r2SCAN+rVV10 and r2SCAN predicts that ordered CuGa₀.₅Al₀.₅Te₂ [I4̄2m, no. 121] has a mean longitudinal polar phonon of 29 meV.